When the (10-10) face of IrLa3Pd2Sn3 (P-62m) (slab thickness = 19.6 Å) is calculated with BEEF-vdW (remark: doubtful: it includes the strain energy of another functional's geometry), the specific surface energy is 1.0 J/m^2. When the (100) face of AsAuO3 (C2/m) (slab thickness = 7.3 Å) is calculated with DFT-HSE06 (remark: doubtful: it includes the strain energy of another functional's geometry), the specific surface energy is 0.5 J/m^2.